Calculated properties

## orthorhombic NiNaKF₄ (Fmm2), at a pressure of 2.5 GPa
LDA results
maximum spin magnetic moment on a single atom: 1.510 μB

## Na3Mn2O4 (Fddd)
r2SCAN results
maximum spin magnetic moment on a single atom: 4.080 μB